Simulation summary

r2SCAN+U+rVV10 shifted to the HSE06 gap predicts that Rb3LiCo2Br8 (space group #164) has a lowest photon energy with direct absorption coefficient α_dir ≥ 1 μm⁻¹ of 4.18 eV, a computed onset energy in excess of the band gap E_g of 0.12 eV, a lowest photon energy with direct absorption coefficient α_dir ≥ 10 μm⁻¹ of 4.44 eV, a direct contribution to the absorption coefficient at 589 nm of 0.00 per μm and an ideal solar conversion efficiency of a 0.5 micron thick PV cell without phonon-assisted absorption of 0.0 %.
r2SCAN+rVV10 shifted to the HSE06 gap gives C4H16N10O6Se (space group #2) a lowest photon energy with direct absorption coefficient α_dir ≥ 1 μm⁻¹ of 5.35 eV, a computed onset energy in excess of the band gap E_g of 0.94 eV, a lowest photon energy with direct absorption coefficient α_dir ≥ 10 μm⁻¹ of 5.92 eV, a direct contribution to the absorption coefficient at 589 nm of 0.00 per μm and an ideal solar conversion efficiency of a 0.5 micron thick PV cell without phonon-assisted absorption of 0.0 %.
r2SCAN shifted to the HSE06 gap gives MgO (space group P42/mnm) a lowest photon energy with direct absorption coefficient α_dir ≥ 1 μm⁻¹ of 5.17 eV, a computed onset energy in excess of the band gap E_g of 0.05 eV, a lowest photon energy with direct absorption coefficient α_dir ≥ 10 μm⁻¹ of 5.70 eV, a direct contribution to the absorption coefficient at 589 nm of 0.00 per μm and an ideal solar conversion efficiency of a 0.5 micron thick PV cell without phonon-assisted absorption of 0.0 %.
r2SCAN shifted to the HSE06 gap predicts that ZrTi2O6 (space group #1) has a lowest photon energy with direct absorption coefficient α_dir ≥ 1 μm⁻¹ of 4.47 eV, a computed onset energy in excess of the band gap E_g of 0.09 eV, a lowest photon energy with direct absorption coefficient α_dir ≥ 10 μm⁻¹ of 4.75 eV, a direct contribution to the absorption coefficient at 589 nm of 0.00 per μm and an ideal solar conversion efficiency of a 0.5 micron thick PV cell without phonon-assisted absorption of 0.0 %.
r2SCAN+U+rVV10 shifted to the HSE06 gap gives C2H9FeNO7P2 (space group P-1) a lowest photon energy with direct absorption coefficient α_dir ≥ 1 μm⁻¹ of 4.61 eV, a computed onset energy in excess of the band gap E_g of 0.40 eV, a lowest photon energy with direct absorption coefficient α_dir ≥ 10 μm⁻¹ of 7.33 eV, a direct contribution to the absorption coefficient at 589 nm of 0.00 per μm and an ideal solar conversion efficiency of a 0.5 micron thick PV cell without phonon-assisted absorption of 0.0 %.
r2SCAN+rVV10 shifted to the HSE06 gap predicts that C14H19NO (space group #4) has a lowest photon energy with direct absorption coefficient α_dir ≥ 1 μm⁻¹ of 4.99 eV, a computed onset energy in excess of the band gap E_g of 0.07 eV, a lowest photon energy with direct absorption coefficient α_dir ≥ 10 μm⁻¹ of 5.13 eV, a direct contribution to the absorption coefficient at 589 nm of 0.00 per μm and an ideal solar conversion efficiency of a 0.5 micron thick PV cell without phonon-assisted absorption of 0.0 %.
r2SCAN+rVV10 shifted to the HSE06 gap gives CsKPuCl6 (space group #163) a lowest photon energy with direct absorption coefficient α_dir ≥ 1 μm⁻¹ of 3.74 eV, a computed onset energy in excess of the band gap E_g of 0.78 eV, a lowest photon energy with direct absorption coefficient α_dir ≥ 10 μm⁻¹ of 4.13 eV, a direct contribution to the absorption coefficient at 589 nm of 0.00 per μm and an ideal solar conversion efficiency of a 0.5 micron thick PV cell without phonon-assisted absorption of 1.2 %.
r2SCAN shifted to the HSE06 gap gives Al2Ge2O7 (space group C2/m) a lowest photon energy with direct absorption coefficient α_dir ≥ 1 μm⁻¹ of 6.00 eV, a computed onset energy in excess of the band gap E_g of 0.30 eV, a lowest photon energy with direct absorption coefficient α_dir ≥ 10 μm⁻¹ of 6.96 eV, a direct contribution to the absorption coefficient at 589 nm of 0.00 per μm and an ideal solar conversion efficiency of a 0.5 micron thick PV cell without phonon-assisted absorption of 0.0 %.
r2SCAN shifted to the HSE06 gap predicts that Na2PbP2O7 (space group #2) has a lowest photon energy with direct absorption coefficient α_dir ≥ 1 μm⁻¹ of 5.79 eV, a computed onset energy in excess of the band gap E_g of 0.18 eV, a lowest photon energy with direct absorption coefficient α_dir ≥ 10 μm⁻¹ of 6.06 eV, a direct contribution to the absorption coefficient at 589 nm of 0.00 per μm and an ideal solar conversion efficiency of a 0.5 micron thick PV cell without phonon-assisted absorption of 0.0 %.
r2SCAN+U+rVV10 shifted to the HSE06 gap gives CsNaMnCl4 (space group #11) a lowest photon energy with direct absorption coefficient α_dir ≥ 1 μm⁻¹ of 5.70 eV, a computed onset energy in excess of the band gap E_g of 0.33 eV, a lowest photon energy with direct absorption coefficient α_dir ≥ 10 μm⁻¹ of 6.62 eV, a direct contribution to the absorption coefficient at 589 nm of 0.00 per μm and an ideal solar conversion efficiency of a 0.5 micron thick PV cell without phonon-assisted absorption of 0.0 %.
r2SCAN shifted to the HSE06 gap gives SrGa4O7 (space group #31) a lowest photon energy with direct absorption coefficient α_dir ≥ 1 μm⁻¹ of 4.54 eV, a computed onset energy in excess of the band gap E_g of 0.08 eV, a lowest photon energy with direct absorption coefficient α_dir ≥ 10 μm⁻¹ of 5.23 eV, a direct contribution to the absorption coefficient at 589 nm of 0.00 per μm and an ideal solar conversion efficiency of a 0.5 micron thick PV cell without phonon-assisted absorption of 0.0 %.
r2SCAN shifted to the HSE06 gap gives BaBOF3 (space group #14) a lowest photon energy with direct absorption coefficient α_dir ≥ 1 μm⁻¹ of 9.62 eV, a computed onset energy in excess of the band gap E_g of 0.49 eV, a lowest photon energy with direct absorption coefficient α_dir ≥ 10 μm⁻¹ of 10.09 eV, a direct contribution to the absorption coefficient at 589 nm of 0.00 per μm and an ideal solar conversion efficiency of a 0.5 micron thick PV cell without phonon-assisted absorption of 0.0 %.
r2SCAN shifted to the HSE06 gap predicts that SrS3O10 (space group P21/c) has a lowest photon energy with direct absorption coefficient α_dir ≥ 1 μm⁻¹ of 7.75 eV, a computed onset energy in excess of the band gap E_g of 0.53 eV, a lowest photon energy with direct absorption coefficient α_dir ≥ 10 μm⁻¹ of 8.57 eV, a direct contribution to the absorption coefficient at 589 nm of 0.00 per μm and an ideal solar conversion efficiency of a 0.5 micron thick PV cell without phonon-assisted absorption of 0.0 %.
r2SCAN shifted to the HSE06 gap predicts that rubidium tetraborate (space group #2) has a lowest photon energy with direct absorption coefficient α_dir ≥ 1 μm⁻¹ of 7.18 eV, a computed onset energy in excess of the band gap E_g of 0.80 eV, a lowest photon energy with direct absorption coefficient α_dir ≥ 10 μm⁻¹ of 8.36 eV, a direct contribution to the absorption coefficient at 589 nm of 0.00 per μm and an ideal solar conversion efficiency of a 0.5 micron thick PV cell without phonon-assisted absorption of 0.0 %.
r2SCAN shifted to the HSE06 gap predicts that Ca3Ga3SbSi2O14 (space group #150) has a lowest photon energy with direct absorption coefficient α_dir ≥ 1 μm⁻¹ of 5.81 eV, a computed onset energy in excess of the band gap E_g of 0.30 eV, a lowest photon energy with direct absorption coefficient α_dir ≥ 10 μm⁻¹ of 6.33 eV, a direct contribution to the absorption coefficient at 589 nm of 0.00 per μm and an ideal solar conversion efficiency of a 0.5 micron thick PV cell without phonon-assisted absorption of 0.0 %.
r2SCAN+rVV10 shifted to the HSE06 gap gives C8H10N4O2 (space group #14) a lowest photon energy with direct absorption coefficient α_dir ≥ 1 μm⁻¹ of 3.56 eV, a computed onset energy in excess of the band gap E_g of 0.13 eV, a lowest photon energy with direct absorption coefficient α_dir ≥ 10 μm⁻¹ of 3.57 eV, a direct contribution to the absorption coefficient at 589 nm of 0.00 per μm and an ideal solar conversion efficiency of a 0.5 micron thick PV cell without phonon-assisted absorption of 1.0 %.